With HSE06-D3(BJ)//r2SCAN+rVV10, we obtain for the etch step SF4(g) → F (on 3 La) + SF3 (on 2 La and 1 O), with the surface's La-O formed (SF4 breaking its S-F bond) on bare hexagonal La2O3(0001) (1.20 nm² cell) (remark: not checked against measurements; the adsorbed state is a chemically bound adduct; the path starts from an adduct) an adsorption energy before reaction (negative if bound) of -1.44 eV. Calculations on the reaction O-BCl2* + H2 → O-BHCl* + HCl (co-reactant's ligand exchange; following O-H* + BCl3 → O-BCl2* + HCl; the grafted B is bonded to one O of the surface) on (101)-oriented alpha-cristobalite SiO2 with a silanol number of 4.9 OH/nm2 (all single silanols) (1.63 nm² supercell) with HSE06-D3(BJ)//r2SCAN+rVV10 (remark: not checked against measurements) yield an adsorption energy before reaction (negative if bound) of -0.09 eV, a reaction energy (from the separated reactants to the separated products) of 0.62 eV, a reaction energy (from the separated reactants to the adsorbed products, before desorption) of 0.18 eV and a desorption energy of the gaseous product of 0.44 eV. With RPBE//r2SCAN+rVV10, we obtain for the etch step Br2(g) → Br (on a further Ge and a further Ge) + Br (on a further H), with the surface's Ge-Ge and Ge-H parted, which frees HBr (the first reaction of Br2 near the Ge-Ge back bond of (*Ge)(*GeH)2GeH) on Ge(110) surface with each topmost Ge atom bonded to one H atom (1.36 nm² surface cell) (remark: not checked against measurements) an adsorption energy before reaction (negative if bound) of -0.06 eV and a reaction energy (from the separated reactants to the product) of 0.08 eV. Calculations on the ligand transfer O* + WOF4 → O-WOF3* + F*, which hands F to a top Zn atom (originally bonded to 3 O) on clean (10-10) facet of wurtzite-structure ZnO (1.34 nm² surface cell) with r2SCAN+rVV10 (remark: not checked against measurements) yield an adsorption energy before reaction (negative if bound) of -2.59 eV, a reaction energy (from the separated reactants to the product) of -2.12 eV and a reaction energy (from the separated reactants to the product, at the best site found) of -2.27 eV. With RPBE//r2SCAN+rVV10, we obtain for the reaction NH3 → NH2* + H* (dissociative adsorption) on adsorbate-free GaAs(110) (1.35 nm² surface cell) (remark: not checked against measurements) an adsorption energy before reaction (negative if bound) of -0.71 eV, a reaction energy (from the separated reactants to the product) of 0.82 eV and a reaction energy (from the separated reactants to the product, at the best site found) of 0.36 eV. With rev-vdW-DF2//r2SCAN+rVV10, we obtain for the reaction N-H* + AlMe3 → N-AlMe2* + CH4 (first ligand exchange) on aminated monoclinic HfO2(001), with 3.8 bridging NH2 and 3.8 bridging OH per nm² (1.06 nm² supercell) (remark: not checked against measurements) an adsorption energy before reaction (negative if bound) of -1.35 eV, a reaction energy (from the separated reactants to the separated products) of -1.95 eV, a reaction energy (from the separated reactants to the separated products, at the best site found) of -2.06 eV, a reaction energy (from the separated reactants to the adsorbed products, before desorption) of -2.16 eV and a desorption energy of the gaseous product of 0.21 eV. With r2SCAN+rVV10, we obtain for the ligand transfer F* + AlCl(CH3)2 → CH3* + AlFCl(CH3), which hands CH3 to a top Hf atom (originally bonded to 6 F; already with 2 CH3 in place of as many F) on HfF4(100) (1.52 nm² surface cell) (remark: not checked against measurements) an adsorption energy before reaction (negative if bound) of -1.60 eV and a reaction energy (from the separated reactants to the separated products, in the surface's lowest form found) of 1.12 eV. With rev-vdW-DF2//r2SCAN+rVV10, we obtain for the etch step O2(g) → 2 O (each on 2 Ru) (O2 breaking its O-O bond) on (10-10)-oriented ruthenium with a clean surface (0.92 nm² surface cell) (remark: not checked against measurements; its electronic state is in doubt; r2SCAN+rVV10's magnetism here may be an artefact) an adsorption energy before reaction (negative if bound) of -2.80 eV and a reaction energy (from the separated reactants to the product) of -5.66 eV. With HSE06-D3(BJ)//r2SCAN+rVV10, we obtain for the reaction H2O(g) → OH* + H* (dissociative adsorption; OH goes to the Ge atom and H to the Sn atom) at the two atoms of one dimer (bare Ge and bare Sn) on clean Ge(001)-(2×1) surface (2.56 nm² surface cell) (remark: not checked against measurements) an adsorption energy before reaction (negative if bound) of -0.60 eV and a reaction energy (from the separated reactants to the product) of -0.72 eV. Calculations on the reaction Mg(C5H5)2(g) + H* → MgC5H5* + C5H6(g) (exchange with a surface group; the molecule's C atom bonds to the surface group's H atom, and the rest of the molecule stays on the surface) at a surface N atom on H-terminated InN(000-1) (θ(H) = 3/4, in-plane cell area 1.30 nm²) with RPBE//r2SCAN+rVV10 (remark: not checked against measurements) yield an adsorption energy before reaction (negative if bound) of 0.29 eV, a reaction energy (from the separated reactants to the separated products) of 0.46 eV, a reaction energy (from the separated reactants to the adsorbed products, before desorption) of 1.29 eV and a desorption energy of the gaseous product of -0.83 eV. With RPBE//r2SCAN+rVV10, we obtain for the reaction N2H4 → NHNH2* + H* (dissociative adsorption) on unpassivated Ag(111) surface (1.15 nm² surface cell) (remark: not checked against measurements) an adsorption energy before reaction (negative if bound) of -0.03 eV, a reaction energy (from the separated reactants to the product) of 1.62 eV and a reaction energy (from the separated reactants to the product, at the best site found) of 1.40 eV. Calculations on the etch step (*Si)(*SiH)2Si• + IF5(g) → (*Si)(*SiH)2SiF + IF4(g) (the dangling bond taking F from IF5) on Si(110) surface with each topmost Si atom bonded to one H atom (1.25 nm² surface cell) with RPBE//r2SCAN+rVV10 (remark: not checked against measurements) yield an adsorption energy before reaction (negative if bound) of 0.04 eV and a reaction energy (from the separated reactants to the separated products) of -1.95 eV.